Simulation summary

Ca3P in P21/m; r²SCAN+rVV10; plasma energy: 1.56 eV; square root of the mean-square Fermi velocity: 3.13 ×10⁵ m/s; product of electrical resistivity ρ and carrier mean free path λ: 67.9 ×10⁻¹⁶ Ω m²; min. plasma freq.: 1.31 eV; ωp,max: 1.77 eV; ρλ along the most favorable axis: 45.9 ×10⁻¹⁶ Ω m²
Y4CTe2Se in P2/m; r2SCAN; plasma energy: 2.58 eV; square root of the mean-square Fermi velocity: 4.30 ×10⁵ m/s; product of electrical resistivity ρ and carrier mean free path λ: 33.8 ×10⁻¹⁶ Ω m²; min. plasma freq.: 2.03 eV; ωp,max: 2.85 eV; ρλ along the most favorable axis: 28.1 ×10⁻¹⁶ Ω m²
ScCoPt2 in P4/mmm; r2SCAN; plasma energy: 4.37 eV; square root of the mean-square Fermi velocity: 5.75 ×10⁵ m/s; product of electrical resistivity ρ and carrier mean free path λ: 15.7 ×10⁻¹⁶ Ω m²; min. plasma freq.: 4.13 eV; ωp,max: 4.80 eV; ρλ along the most favorable axis: 12.1 ×10⁻¹⁶ Ω m²
scandium iron carbide Sc2Fe17C2 in C2/m; r2SCAN; plasma energy: 2.18 eV; square root of the mean-square Fermi velocity: 2.39 ×10⁵ m/s; product of electrical resistivity ρ and carrier mean free path λ: 29.0 ×10⁻¹⁶ Ω m²; min. plasma freq.: 1.95 eV; ωp,max: 2.31 eV; ρλ along the most favorable axis: 27.0 ×10⁻¹⁶ Ω m²
Sc4RhGe8 in Pmm2; r2SCAN; plasma energy: 3.78 eV; square root of the mean-square Fermi velocity: 5.17 ×10⁵ m/s; product of electrical resistivity ρ and carrier mean free path λ: 19.2 ×10⁻¹⁶ Ω m²; min. plasma freq.: 2.09 eV; ωp,max: 4.74 eV; ρλ along the most favorable axis: 12.4 ×10⁻¹⁶ Ω m²
Sc6P2OS3 in C2/m; r2SCAN; plasma energy: 3.01 eV; square root of the mean-square Fermi velocity: 4.20 ×10⁵ m/s; product of electrical resistivity ρ and carrier mean free path λ: 24.4 ×10⁻¹⁶ Ω m²; min. plasma freq.: 2.49 eV; ωp,max: 3.38 eV; ρλ along the most favorable axis: 21.0 ×10⁻¹⁶ Ω m²
Co10AlB3 in Fm-3m; r2SCAN; plasma energy: 2.49 eV; square root of the mean-square Fermi velocity: 1.60 ×10⁵ m/s; product of electrical resistivity ρ and carrier mean free path λ: 18.7 ×10⁻¹⁶ Ω m²; spin polarization of the current: 67 %
half-Heusler MnAuSb; r2SCAN; plasma energy: 6.16 eV; square root of the mean-square Fermi velocity: 9.63 ×10⁵ m/s; product of electrical resistivity ρ and carrier mean free path λ: 13.3 ×10⁻¹⁶ Ω m²; spin polarization of the current: 45 %
Zr2MoRh intermetallic in Fm-3m; r2SCAN; plasma energy: 5.34 eV; square root of the mean-square Fermi velocity: 5.19 ×10⁵ m/s; product of electrical resistivity ρ and carrier mean free path λ: 10.2 ×10⁻¹⁶ Ω m²
ScZn2Al intermetallic in Ama2; r2SCAN; plasma energy: 4.78 eV; square root of the mean-square Fermi velocity: 6.06 ×10⁵ m/s; product of electrical resistivity ρ and carrier mean free path λ: 14.0 ×10⁻¹⁶ Ω m²; min. plasma freq.: 4.49 eV; ωp,max: 5.04 eV; ρλ along the most favorable axis: 11.6 ×10⁻¹⁶ Ω m²
yttrium tin sulfide Y5Sn3S in P6_3/mcm; r2SCAN; plasma energy: 1.60 eV; square root of the mean-square Fermi velocity: 2.36 ×10⁵ m/s; product of electrical resistivity ρ and carrier mean free path λ: 48.4 ×10⁻¹⁶ Ω m²; min. plasma freq.: 1.50 eV; ωp,max: 1.79 eV; ρλ along the most favorable axis: 34.1 ×10⁻¹⁶ Ω m²
YBi2TaO8 in Cmmm; r2SCAN; plasma energy: 1.66 eV; square root of the mean-square Fermi velocity: 2.37 ×10⁵ m/s; product of electrical resistivity ρ and carrier mean free path λ: 49.0 ×10⁻¹⁶ Ω m²; min. plasma freq.: 0.90 eV; ωp,max: 2.01 eV; ρλ along the most favorable axis: 35.5 ×10⁻¹⁶ Ω m²